Computed values

formula	symmetry	case	experiment	method	result
rhombohedral ScAlO3	R3c, no. 161	under biaxial strain of -1.5% in the (0001) plane	-	rigid-ion Morse (force field)	lowest optical phonon at the zone centre (negative if imaginary) 223.1 cm⁻¹
YScN2	C2/m	-0.8% uniaxial strain along [100]	-	DFT-PBEsol	lowest optical phonon at the zone centre (negative if imaginary) 99.67 cm⁻¹
Si3GeSn2	I-4m2	at 3 GPa	-	DFT-PBE	lowest optical phonon at the zone centre (negative if imaginary) 60.83 cm⁻¹
HfSiTe	-	sheet	-	SevenNet-0 (machine-learned potential)	lowest optical phonon at the zone centre (negative if imaginary) 41.50 cm⁻¹
trigonal ordered Sn0.25Si0.75	P3m1, no. 156	-	-	GFN1-xTB (tight binding)	lowest optical phonon at the zone centre (negative if imaginary) 55.67 cm⁻¹
AuCu3-type YSn3	-	-	-	WC	lowest optical phonon at the zone centre (negative if imaginary) 72.98 cm⁻¹
ZnGeN2	P3m1	-	-	DFT-PBE	lowest optical phonon at the zone centre (negative if imaginary) 119.1 cm⁻¹
cubic Ca6BiSiN2	Fm-3m, no. 225	-	-	PET-OMat-S (machine-learned potential)	lowest optical phonon at the zone centre (negative if imaginary) 62.78 cm⁻¹
Ca2InTaO6	P4/mmm	-	-	DFT-PBE	lowest optical phonon at the zone centre (negative if imaginary) -165.7 cm⁻¹
spinel CdAl2O4	-	+1.6% uniaxial deformation along [001], cell otherwise fixed	-	DFT-PBEsol	lowest optical phonon at the zone centre (negative if imaginary) 133.8 cm⁻¹; mean electronic relative permittivity 3.781; long-wavelength refractive index (mean over directions) 1.945; birefringence (extraordinary less ordinary index) 0.007
cinnabar HgTe	-	-	-	PBE+D3(BJ)-ATM+SOC	lowest optical phonon at the zone centre (negative if imaginary) 24.15 cm⁻¹
cubic double perovskite Ba2YNbO6	-	+1% equibiaxial strain in (111), other strain components zero	-	DFT-PBE	lowest optical phonon at the zone centre (negative if imaginary) -82.27 cm⁻¹
rhombohedral Sb2Se3	R-3m, no. 166	-	-	PET-OMat-S+D3(BJ) (machine-learned potential)	lowest optical phonon at the zone centre (negative if imaginary) 54.91 cm⁻¹
tetragonal Mg2ZrTiO6	P4/mmm, no. 123	-	-	SevenNet-0 (machine-learned potential)	lowest optical phonon at the zone centre (negative if imaginary) -282.0 cm⁻¹
monoclinic SnGeSi2O8	Pm, no. 6	-	-	rigid-ion Morse (force field)	lowest optical phonon at the zone centre (negative if imaginary) -99.94 cm⁻¹
ilmenite-type MgSnO3	-	-	-	DFT-PBE	lowest optical phonon at the zone centre (negative if imaginary) 148.7 cm⁻¹; mean electronic relative permittivity 3.893; long-wavelength refractive index (mean over directions) 1.973
Y2InGaO6	P-6m2	on the lattice of Sc2InGaO6	-	SevenNet-0 (machine-learned potential)	lowest optical phonon at the zone centre (negative if imaginary) -30.22 cm⁻¹
GeSe	-	two-dimensional crystal	-	DFT-PBEsol	lowest optical phonon at the zone centre (negative if imaginary) 70.74 cm⁻¹
trigonal ordered Mg0.5Zn0.5O	P3m1, no. 156	-	-	DFT-PBE	lowest optical phonon at the zone centre (negative if imaginary) 129.6 cm⁻¹
L12 Cu3Ag	Pm-3m, no. 221	under biaxial strain of -2% in the (001) plane	-	EAM (force field)	lowest optical phonon at the zone centre (negative if imaginary) 120.5 cm⁻¹
β′-AuZn	-	under biaxial strain of -3.6% in the (001) plane	-	DFT-PBEsol	lowest optical phonon at the zone centre (negative if imaginary) 135.5 cm⁻¹
hexagonal Ca2H3NO6	P-62m, no. 189	-	-	r2SCAN+D3(BJ)-ATM	lowest optical phonon at the zone centre (negative if imaginary) 88.05 cm⁻¹; mean electronic relative permittivity 2.846; long-wavelength refractive index (mean over directions) 1.687; birefringence (extraordinary less ordinary index) -0.106
rhombohedral BaTiO3	-	+2% uniaxial deformation along [0001], cell otherwise fixed	unstrained BaTiO3 (P4mm): electronic permittivity 5.8 (square of refractive index), refractive index 2.4 (average); unstrained BaTiO3 (tetragonal, P4mm): size of the birefringence 0.055 (single crystal, at 589 nm, 298 K, optically negative, nc < na)	DFT-PBE	lowest optical phonon at the zone centre (negative if imaginary) 146.1 cm⁻¹; mean electronic relative permittivity 5.321; long-wavelength refractive index (mean over directions) 2.307; birefringence (extraordinary less ordinary index) -0.158
L12 LuGa3	-	+3% uniaxial deformation along [111]	-	PET-OMat-S (machine-learned potential)	lowest optical phonon at the zone centre (negative if imaginary) 75.70 cm⁻¹